Calculated properties

At the r2SCAN+rVV10 level, HfO2 with the monoclinic P21/c structure and 25% cationic substitution by Sn (fully relaxed, single Hf24Sn8O64 SQS) (remark: not checked against measurements) shows a B_VRH of 207 GPa and an arithmetic mean of the Voigt and Reuss shear moduli of 82 GPa.
According to PBEsol, anatase TiO2 with 1 Ti replaced by Be plus 1 Be interstitial per 16 f.u. (minimum-energy configuration among those examined, symmetry P1, at zero applied stress, ideal anatase axes ordered a ≤ b) (remark: not checked against measurements) has a lattice parameter a of 3.772 angstrom, a b of 3.775 angstrom, a unit-cell dimension c of 9.542 angstrom, a V_f.u. of 33.97 Å3 and a max. cell-angle deviation from 90° of 0.2 deg.